Task: estimate the WC result for ordered W0.25Mo0.75S2 in No. 187.
Answer: hole effective mass (harmonic mean over directions) 0.720 mₑ